We ran PBE0-D3(BJ)//ωB97X-D3(BJ) on the gas-phase reaction Hf(CH3O)(MeCp)2(CH3) + SiH3NHSiH3 → Hf(N(SiH3)2)(CH3O)(MeCp)2 + CH4 (second reactant: a molecular model of an imide bridge; surface modeled: silicon nitride) (remark: not checked against measurements) and found that its ΔH_rxn at 298 K is -126.5 kJ mol⁻¹. When the gas-phase dissociative electron attachment e⁻ + FeMe2 → FeMe + CH3⁻ is calculated with ωB97M-V//ωB97X-D3(BJ) (remark: not checked against measurements), the thermochemical onset at 0 K is 2.45 eV. When the gas-phase reaction Si(NEt2)4 + H2S → Si(NEt2)3(SH) + HNEt2 is calculated with ωB97M(2)//PBE0-D3(BJ) (remark: not checked against measurements; the barrier from the reactants' complex may be much higher), the one-step activation enthalpy at 298 K relative to the separated reactants is 177.7 kJ mol⁻¹. When a Si dangling bond (backed by three Si, a centre of the Pb family) near the interface of SiO2 on Si(001) (model 2) (1.1 Å into the Si from interface 1) is calculated with HSE (remark: one site in one model; this method failed its lab check), the energy of the 0/-1 charge transition level above the valence-band maximum of silicon is 0.99 eV, the (0/-1) charge transition level below the CBM of Si is 0.14 eV, the defect level (0/-1) above E_V of a-SiO2 is 4.75 eV and the (0/-1) charge transition level below the CBM of amorphous SiO2 is 2.72 eV. When scandium bromide (R-3, no. 148) is calculated with r²SCAN+rVV10//rev-vdW-DF2 (remark: has imaginary modes; on a k-mesh that can miss the band edges), the calculated E_g is 3.30 eV. Experiment gives ScBr3 (R-3) an optical gap of 3.5 eV (p to d band edge, approximate, optical absorption). We ran PBEsol ΔSCF on r²SCAN+rVV10 geometries on a surface Al atom (bonded to 6 O; 0.7 Å below the adsorbate-free surface's top heavy atom) beside reacted GeCl4 (split into Cl3Ge (on Al and O) and Cl (on Al)) on bare (0001) surface of α-Al2O3 (areal coverage of 0.73 per square nanometer) (remark: its lab check passed, but had no case like this; its calibration, in a metal, may not carry over; other products may be lower) and found that its Al 2p3/2 XPS binding energy referred to the vacuum level of the surface before adsorption and calibrated to a single measured peak is 78.55 eV. We ran RPBE on r²SCAN geometries on Fe on Cu's site in CuAl2 (I4/mcm) and found that its μ(Fe) is 0.0 Bohr magnetons. When the gas-phase reaction TiCp(NMe2)3 + H2O → TiCp(NMe2)2(OH) + HNMe2 is calculated with transition-state theory on ωB97M-V//PBE0-D3(BJ) (remark: not checked against measurements; the barrier from the reactants' complex may be much higher), the log10 of the rate per molecule in s⁻¹ at a co-reactant partial pressure of 100 Pa and 200 °C is -2.0, the log10 of the rate per molecule in s⁻¹ at a co-reactant partial pressure of 100 Pa and 300 °C is -1.4 and the log10 of the rate per molecule in s⁻¹ at a co-reactant partial pressure of 100 Pa and 400 °C is -0.9. When N adatom on Al-terminated RuAl(100) is calculated with r²SCAN+rVV10//rev-vdW-DF2 (remark: the same calculation in rev-vdW-DF2 missed its lab check), the ΔE_form (ref. NH3(g) and H2(g)) is 0.46 eV. When Al(C2H5)2Cp adsorbed on Al/Co-terminated CoAl(110) is calculated with r²SCAN+rVV10//rev-vdW-DF2 (remark: the same calculation in rev-vdW-DF2 missed its lab check; the slab's lower magnetic state isn't used), the formation energy (against Al(C2H5)2Cp(g)) is -3.60 eV and the E_form (ref. Al(s), CH4(g), H2(g)) is 6.06 eV. We ran HSE06 on r²SCAN geometries on C-site N impurity at the basal 30° Shockley partial dislocation with Si core in silicon carbide (P63mc, no. 186) (4H polytype, Burgers vector 1/3⟨1-100⟩, line along ⟨11-20⟩, glide plane (0001), core structure: glide set, with its core atoms paired along the line, one defect per 12.3 Å of line) (remark: the same calculation in r2SCAN missed its lab check in Si) and found that its dislocation binding energy for a Fermi level 0.72 eV above the valence band maximum, positive if attractive is 0.25 eV and its dislocation binding energy for a Fermi level 2.96 eV above the valence band maximum, positive if attractive is 0.25 eV. When dissociative electron attachment to gas-phase NiCl(OH) yielding Ni(OH)⁻ + Cl is calculated with B2GP-PLYP-D3(BJ)//ωB97X-D3(BJ) (remark: not checked against measurements; a ground state's spin is unsure), the thermochemical onset at 0 K is 3.34 eV.